Simulation summary

Crystal, Space group, System, Theory, Remark, Substitution energy [eV]
In3 Ni2, P-3m1, "vanadium incorporated on the Ni sublattice, 1 of 12 replaced", r2SCAN+rVV10, doubtful: it includes the strain energy of another functional's geometry, 1.31
In1 Nb3, Pm-3n, "Ti incorporated on the In sublattice (Ti_In), 1 of 8 replaced", r2SCAN+rVV10, -, -0.27
Al5N4As, Cm, "Sn substituting for Al (next to 4 N), 1 in 15", SOGGA, -, 3.90
Ba2 O6 Sr1 Ta1, P2_1/c, "K incorporated on the Sr sublattice (K_Sr), 1 of 4 replaced", MS-B86bl, doubtful: it includes the strain energy of another functional's geometry, 4.80
tetragonal PbTiO3, P4mm, "As substituting for Ti, 1 in 8", LDA, doubtful: it includes the strain energy of another functional's geometry, 6.87
Mg2InBi, P4/mmm, "As substituting for Bi, 1 in 8", PBEsol, -, -0.17
Cu1 Pt3 Y2, P6_3/mmc, "Zr incorporated on the Y sublattice (Zr_Y), 1 of 12 replaced", r2SCAN, -, 0.89
Bi2 Ga2 Sb2 Te9, -, "Sn incorporated on the Sb sublattice (Sn_Sb) in a sheet, 1 of 4 replaced", SCAN+rVV10, doubtful: it includes the strain energy of another functional's geometry, 0.00
stannite copper cadmium tin sulphide, I-42m, "Ca incorporated on the Cu sublattice (Ca_Cu), 1 of 8 replaced", r2SCAN, -, -2.08
Cs4Re6Se13, C2/c, "Mo substituting for Re (site 2 of 3), 1 in 12", PET-OMat-S (machine-learned potential), -, -0.74
Ag1 Al1 La4 Zn2, R-3m, "Si incorporated on the Al sublattice (Si_Al), 1 of 4 replaced", HSE06, -, -0.43
Sc4CS3, I4/mmm, "Cl substituting for S (site 2 of 2), 1 in 12", vdW-DF2, doubtful: it includes the strain energy of another functional's geometry, 1.45
Ag1 Cu2 P1 S4, Pmn2_1, "Sb incorporated on the P sublattice (Sb_P), 1 of 4 replaced", PBEsol, -, 0.92
La3 O6 Y1, R-3, "P incorporated on the O sublattice (P_O) (site 1 of 2), 1 of 24 replaced", SevenNet-l3i5 (machine-learned potential), -, 6.07
ordered SnS1.2Se0.8, Cm, "Cl incorporated on the Se sublattice (Cl_Se) (site 3 of 4), 1 of 8 replaced", LDA, doubtful: it includes the strain energy of another functional's geometry, -0.96
Al6P3AsSb2, P3m1, "Hg substituting for Al (site 4 of 6), 1 in 18", HSE06, doubtful: it includes the strain energy of another functional's geometry, 1.31